Calculations on the reaction Al-O + H2 → Al-H + H-O of one molecule with one Al-O bond in vitreous Zr2Al2O7 (at one 1.81 Å bond of the attacked AlO5 unit, selected for low transition-state energy, the leaving O bound to 1 Al and 2 Zr at 101° and 125° from the bond) with PBE0-D3(BJ) on r²SCAN+rVV10 geometries (remark: a learned potential made the glass; the attacked bond doesn't fully break) yield a computed zone-centre energy gap of the cell at the reaction's saddle point of 5.20 eV and a computed Γ-point electronic gap of the cell in the reaction's final state of 5.04 eV.

Calculations on oxygen vacancy near the a-HfO2/a-In2O3 interface (distance to interface 1 = 3.2 Å, in a-HfO2, Hf coordination number 3) with HSE06 (remark: one site in one model; shallow levels aren't counted; the defect moves or rebonds away from this site; a nearby site is lower; a lower state of another sort isn't counted; a lower structure may be missing) yield a stable defect charge from VBM to CBM of amorphous In2O3 of 2 e.

Calculations on the Al_{Mg}-F_{O} complex in magnesium monoxide (charge 0, atom: Al with 5 O at 1.92 to 2.22 Å, part of the defect) with PBEsol ΔSCF on r²SCAN geometries (remark: such values missed their lab check, which had only other elements) yield an Al 2p binding energy minus that of aluminum substituting for magnesium in charge state +1 of -2.11 eV.

Calculations on the Si_{Al}-Zn_{Al} complex in aluminium nitride (charge 0, C1 symmetry, atom: the defect's Si, with 4 N as neighbours) with PBEsol at r²SCAN's lattice yield an Einstein frequency along the stiffest axis (all other atoms fixed) of 577 cm^-1.

Calculations on the Cl_{O}-Nb_{Zr} complex in monoclinic zirconium(IV) oxide (#14) (q = +1, S = 1/2, 3-fold coordinated O site with a mean Zr–O distance of 2.09 Å, approximate C1 symmetry) with PBEsol on HSE06 geometries yield a combined contribution of all chlorine atoms to the net spin magnetisation of 0.03 electrons, a combined contribution of all niobium atoms to the net spin magnetisation of 0.63 electrons, a combined contribution of all oxygen atoms to the net spin magnetisation of 0.23 electrons and a combined contribution of all zirconium atoms to the net spin magnetisation of 0.11 electrons.

Calculations on H elimination from AlH3(N(CH3)3)* on Mo(110) precovered by 5.3 I/nm², yielding AlH2(N(CH3)3)* + H* (slab cell with a surface area of 1.12 nm²) with harmonic transition-state theory on optB88-vdW//rev-vdW-DF2 (remark: the same calculation in rev-vdW-DF2 missed its lab check on clean surfaces' barriers; may be too fast, as any rise to the separated fragments isn't counted) yield a log₁₀ of the reaction probability per gas-surface collision at 300 °C, without blocking by the layer of 0.0.

Calculations on a Ga atom (with a share of the trapped electrons; neighbours O at 1.91, 1.98, 2.08 and 2.10 Å; nearest metal In at 2.75 Å; 1.63 Å from the defect) at an O vacancy holding one H (charge -1; as H on metal; the missing O was bonded to 1 In and 2 Ga; nearest metals Ga at 1.6 Å, In at 1.7 Å, Ga at 2.1 Å, Ga at 3.2 Å and Ga at 3.8 Å) in amorphous InGaO_x (In/Ga = 1/2) with LAK ΔSCF on r²SCAN geometries (remark: not checked against measurements; a learned potential made the glass; metals trap two of the electrons, and in HSE06 such forms are almost never as stable as charge +1; without the cell's charged background, about 0.2 eV higher per unit of positive charge) yield a XPS chemical shift ΔEb of the Ga 2p level relative to its mean in the defect-free film of -0.28 eV.

Calculations on the In_{Zn}-N_{Se} complex in zinc monoselenide (charge 0, atom: Zn with 1 N at 1.99 Å and 3 Se at 2.51 to 2.54 Å, 2.0 Å from the defect) with HSE06 ΔSCF on r²SCAN geometries (remark: such values missed their lab check, which had only other elements) yield an EB(Zn 2p) − EB(Zn 2p, perfect crystal) of -0.26 eV.

With LAK on r²SCAN geometries, we obtain for an H atom (neighbours In at 1.76 Å (which has 4 O); nearest O at 2.79 and 2.87 Å) at interstitial H (charge -1; as H on metal; nearest metals In at 1.8 Å, In at 2.8 Å, Zn at 2.9 Å, Ga at 3.2 Å and In at 3.2 Å) in amorphous In-Ga-Zn oxide (In:Ga:Zn = 10:1:1) (remark: such values missed their lab check, which had only other elements; a learned potential made the glass; usually not the lowest form at this charge; includes a lasting rearrangement of the glass) a nuclear quadrupole coupling constant C_Q of ²H of 0.054 MHz and an electric field gradient asymmetry parameter of 0.06.

With r²SCAN on HSE06 geometries, we obtain for the Si_{Hf}-Sr_{Hf} complex in hafnium zirconate (#7) (polar orthorhombic phase, Hf and Zr in alternate (001) planes, charge -1, spin 1/2, about C1 symmetry, nucleus: Zr with 7 O at 2.05 to 2.27 Å, 2.27 Å from the atom with the most spin) (remark: this charge is never the stable one; the isotropic part lacks core polarization; in a test radical the isotropic part was over 25% off the all-electron value) an axial hyperfine parameter b of ⁹¹Zr (defined by A∥ = a + 2b) of 0.40 MHz.

Calculations on a CuInP2S6-type monolayer of CuGaP2S6 (uniform polarization reversal at fixed lattice, starting with the dipole pointing up, s is the path length over all atoms) with r²SCAN+rVV10 (remark: not checked against measurements) yield an E(s) − E(0) at s = 0.27 Å of 31.0 meV per 10-atom cell, an E(s) − E(0) at s = 0.54 Å of 91.2 meV per 10-atom cell, an E(s) − E(0) at s = 0.81 Å of 152.7 meV per 10-atom cell, an E(s) − E(0) at s = 1.05 Å of 196.3 meV per 10-atom cell and an E(s) − E(0) at s = 1.35 Å of 217.4 meV per 10-atom cell.

Calculations on interstitial C at a vacancy Frank partial dislocation in elemental silicon (#227) (Burgers vector 1/3⟨111⟩, line along ⟨110⟩, fault plane (111), core structure: 5/7 ring, with every atom fourfold, one defect per 15.4 Å of line) with r2SCAN (remark: not checked against measurements) yield a bulk defect level (+1/0) above Ev of 0.12 eV and a bulk defect level (0/-1) above Ev of 0.69 eV.